DFT results

HSE06 on r²SCAN geometries predicts that Si3Ge (P-4m2) with B on 1.04% of the Si sites (3.8×10²⁰ cm⁻³) (ordered alloy, periodic array of neutral dopants, site beside 4 Si, at the undoped r2SCAN lattice, site symmetry -42m, no spin-orbit coupling) (remark: not checked against measurements; another form is close in energy, and other methods may prefer it) has a Fermi level below the valence band edge of 0.185 eV and a Fermi level below the conduction band edge of 1.040 eV.
TASK on r²SCAN geometries gives substitutionally Nb-doped MgZnO<sub>2</sub> (Pmc21), Nb_Mg on 3.12% of the Mg sites, 6.6×10²⁰ cm⁻³ (ordered alloy, periodic array of neutral dopants, at the undoped r2SCAN lattice, no spin-orbit coupling) (remark: not checked against measurements) a mean energy of the majority-spin Nb d level in the conduction band (above the valence band edge) of 5.54 eV, a bottom of the majority-spin Nb d level in the conduction band (above the valence band edge) of 5.30 eV, a top of the majority-spin Nb d level in the conduction band (above the valence band edge) of 6.15 eV, a filling of the majority-spin Nb d level in the conduction band of 0.0 % and a share on Nb of the majority-spin Nb d level in the conduction band of 60 %.
RPBE//r²SCAN+rVV10 predicts that the reaction Ge-O-H* + ZnEt2 → Ge-O-ZnEt* + C2H6 (next cycle's ligand exchange; following O-H* + GeCl4 → O-GeCl3* + HCl and then O-GeCl3* + H2O → O-GeCl2(OH)* + HCl and then O-GeCl2(OH)* + H2O → O-GeCl(OH)2* + HCl and then O-GeCl(OH)2* + H2O → O-Ge(OH)3* + HCl; the grafted Ge is bonded to one O of the surface) on α-cristobalite SiO2(101) with 4.9 single silanols per nm² (1.63 nm² cell) (remark: r2SCAN+rVV10 missed its lab check on barriers) has an activation barrier (from the adsorbed state) of 0.66 eV, a transition-state energy (relative to the separated reactants) of 1.17 eV and an overall barrier (largest rise from any state to a later one, desorption included) of 1.17 eV.
r²SCAN+rVV10 predicts that the ligand transfer F* + HBr → Br* + HF, which hands Br to a top Al atom (originally bonded to 5 F) on α-AlF3(01-12) at its fivefold site (1.92 nm² cell) (remark: the ligand ends on another atom) has a zero-point correction to the reaction energy (from the separated reactants to the separated products) of 0.04 eV.